Computed values

Formula, Case, Theory, Orientationally averaged effective hole mass (harmonic average) [m_e], Strain-induced change in total energy [meV/atom], Mean in-plane stress (σxx + σyy)/2 (negative in compression) [N/m]
WSSe, "nanosheet, +2% biaxial strain in its plane", PBEsol, 2.527, 11.55, 3.122